Simulation summary

barium strontium lutetium oxide (BaSr$_2$Lu$_2$O$_6$) (I4/mmm), on the lattice of BaSr2Sc2O6
functional: r2SCAN+D3(BJ)-ATM
hole eff. mass (directional harmonic avg.): 2.200 mₑ

carbon diselenide (P4$_2$/mnm), at 3 GPa
functional: HSE06+D3
remark: doubtful
hole eff. mass (directional harmonic avg.): 0.538 mₑ

Ga1 In1 Mg1 O6 Zn2 (Pm)
functional: DFT-r2SCAN
hole eff. mass (directional harmonic avg.): 1.011 mₑ

Ag2Bi2ZrO4Se2 (I4/mmm)
functional: r2SCAN+rVV10
hole eff. mass (directional harmonic avg.): 0.560 mₑ

1T-Sc$_2$CCl$_2$
functional: LDA+U
remark: doubtful
hole eff. mass (directional harmonic avg.): 0.873 mₑ

cesium lanthanum tin oxide (CsLaSn$_2$O$_6$) (P4/mmm), -1.5% uniaxial strain along [001], other dimensions held
functional: r2SCAN+rVV10
hole eff. mass (directional harmonic avg.): 1.949 mₑ

Cl2 Cr1 F1 (Immm), -1% biaxial strain in the (001) plane
functional: rev-vdW-DF2
hole eff. mass (directional harmonic avg.): 3.289 mₑ
largest atomic spin magnetic moment: 2.815 μB
E$_{strained}$ − E$_{unstrained}$: 2.281 meV per atom
direction-averaged in-plane stress σ$_{ip}$ (positive for tension): -1.759 GPa

CaNb2O6 (C2/m)
functional: MS-B86bl
remark: doubtful
hole eff. mass (directional harmonic avg.): 1.596 mₑ

Ir2 S1 Se1 Sn2 (Pc), +1.2% biaxial strain in the (010) plane
functional: DFT-HSE06
remark: doubtful
hole eff. mass (directional harmonic avg.): 0.329 mₑ

brannerite-type zinc metavanadate (C2/m), +1% uniaxial strain along [001]
functional: mBJ
hole eff. mass (directional harmonic avg.): 1.579 mₑ

C$_{18}$H$_{12}$N$_4$ (P-1), +1.5% biaxial strain in the (001) plane
functional: r2SCAN+D3(BJ)
remark: doubtful
hole eff. mass (directional harmonic avg.): 0.861 mₑ

Mg1 S3 Se2 Zn4 (I-4m2)
functional: DFT-PBEsol
hole eff. mass (directional harmonic avg.): 0.381 mₑ
Hill-averaged shear modulus G$_H$: 26.95 GPa
Hill-averaged Young's modulus: 71.47 GPa
C$_{11}$: 115.2 GPa
C$_{12}$: 32.70 GPa

Ag3PS4 (Pmn21), -2.4% uniaxial strain along [010]
functional: GLLB-SC
hole eff. mass (directional harmonic avg.): 0.860 mₑ

C$_{14}$H$_{12}$Cl$_6$Si$_2$ (P-1), at 1 GPa
functional: rVV10
remark: doubtful: the cell isn't fully relaxed
hole eff. mass (directional harmonic avg.): 4.173 mₑ

magnesium mercury zinc telluride (Mg$_2$HgZnTe$_4$) (R3m)
functional: HLE17
hole eff. mass (directional harmonic avg.): 0.313 mₑ

lead mercury zinc sulfide (Pb$_2$HgZnS$_4$) (R3m)
functional: DFT-PBEsol
hole eff. mass (directional harmonic avg.): 0.702 mₑ